Simulation summary

r2SCAN ΔSCF on r2SCAN+rVV10 geometries predicts that a Br atom (in BrHOSb; bonded to Sb) of the adsorbed product of the step O-SbBr2* + H2O → O-SbBr(OH)* + HBr (earlier: SbBr3 binds at O-H and loses Br as HBr) on SiO2(101) (α-cristobalite, single SiOH: 4.9 nm⁻²) (surface coverage 0.61 nm⁻²) (remark: not checked against measurements; the product may have lower forms; less sure, as electrons probably drifted into a level that the hole pulls down) has a Br 3d5/2 binding energy shift relative to Br bonded to Sb in gas-phase SbBr3 of -0.14 eV and a screening contribution to the Br 3d5/2 binding energy shift with respect to Br bound to Sb in gaseous SbBr3 of -0.44 eV.
r2SCAN ΔSCF on r2SCAN+rVV10 geometries predicts that a Br atom (in Br3Si; bonded to Si, and to Hf of the surface; one of 2 alike) of reacted SiBr4 (split into Br3Si (on Hf and O) and Br (on Hf)) on clean m-HfO2(-111) (surface coverage 0.76 nm⁻²) (remark: not checked against measurements; other products may be lower) has a Br 3d5/2 binding energy shift relative to Br bonded to Si in gas-phase SiBr4 of -0.65 eV, a ΔBE_initial(Br 3d5/2) vs. Br bonded to Si in SiBr4(g) of 0.44 eV and a screening contribution to the Br 3d5/2 binding energy shift with respect to Br bound to Si in gaseous SiBr4 of -1.09 eV.